compound	functional	remark	result
Re3Y on an amorphous HfO2 substrate	r²SCAN	a learned potential made the glass	vacuum work function of the electrode cleaved from the insulator 3.01 eV; work of adhesion Wad for rigid separation 3.35 J/m2
Ba3Co on an amorphous HfO2 substrate	r²SCAN	a learned potential made the glass	vacuum work function of the electrode cleaved from the insulator 2.37 eV
Nb on an amorphous Al2O3 substrate	r²SCAN	a learned potential made the glass	vacuum work function of the electrode cleaved from the insulator 3.79 eV; work of adhesion Wad for rigid separation 2.51 J/m2
Mo3Ir on an amorphous ZrO2 substrate	r²SCAN	a learned potential made the glass	vacuum work function of the electrode cleaved from the insulator 4.11 eV; work of adhesion Wad for rigid separation 2.74 J/m2
Bi3Ru on an amorphous HfO2 substrate	r²SCAN	a learned potential made the glass	vacuum work function of the electrode cleaved from the insulator 4.04 eV; work of adhesion Wad for rigid separation 0.174 J/m2
BiCo on an amorphous ZrO2 substrate	r²SCAN	a learned potential made the glass	vacuum work function of the electrode cleaved from the insulator 3.98 eV; work of adhesion Wad for rigid separation 0.169 J/m2
TiW on an amorphous Al2O3 substrate	r²SCAN	a learned potential made the glass	vacuum work function of the electrode cleaved from the insulator 3.51 eV; work of adhesion Wad for rigid separation 3.39 J/m2
Be3Ti on an amorphous HfO2 substrate	r²SCAN	a learned potential made the glass	vacuum work function of the electrode cleaved from the insulator 3.88 eV; work of adhesion Wad for rigid separation 3.35 J/m2
Ti3Al on an amorphous ZrO2 substrate	r²SCAN	a learned potential made the glass	vacuum work function of the electrode cleaved from the insulator 3.58 eV; work of adhesion Wad for rigid separation 4.19 J/m2
AuMn on amorphous HfO2	r²SCAN	a learned potential made the glass	vacuum work function of the electrode cleaved from the insulator 4.64 eV; work of adhesion Wad for rigid separation 0.832 J/m2
Au3W on an amorphous Al2O3 substrate	r²SCAN	a learned potential made the glass	vacuum work function of the electrode cleaved from the insulator 4.82 eV; work of adhesion Wad for rigid separation 0.604 J/m2
BaSn on amorphous Al2O3	r²SCAN	a learned potential made the glass	vacuum work function of the electrode cleaved from the insulator 2.36 eV; work of adhesion Wad for rigid separation 1.57 J/m2